We ran r2SCAN ΔSCF on r2SCAN+rVV10 geometries on a Si atom (in C3H7Cl2Si; bonded to C and 2 Cl, and to Si of the surface) of the adsorbed product of the step Si-H* + Si(nPr)Cl3 → Si-Si(nPr)Cl2* + HCl on dimerized Si(100) (2×1) with a monolayer of H, one on each dimer atom (coverage = 0.85/nm2) (remark: its lab check passed, but had no case like this; the product may have lower forms) and found that its Si 2p3/2 BE (vs. E_vac of the adsorbate-free surface, one-point calibration to experiment) is 106.17 eV, its silicon 2p3/2 core-electron binding energy shift (ΔCEBE) from the same level in the substrate is 2.33 eV, its initial-state part of BE(Si 2p3/2) − BE(substrate Si 2p3/2) is 1.35 eV and its final-state relaxation term in BE(Si 2p3/2) − BE(substrate Si 2p3/2) is 0.98 eV.